DFT results

Task: estimate the r2SCAN result for MgYCuAsP in P3m1 (1 + 1 superlattice).
Answer: hole effective mass (harmonic mean over directions) 0.348 mₑ, G_VRH 51.57 GPa, aggregate Young's modulus Y (VRH) 129.0 GPa, C11 166.1 GPa, C12 52.36 GPa and C13 50.70 GPa

Task: estimate the PBEsol+DMFT result for CoCu2 in Cmcm, no. 63.
Answer: largest paramagnetic-state d-shell local moment at long times 1.049 μB, largest instantaneous d-shell moment m_inst 1.629 μB and quasiparticle mass enhancement 2.941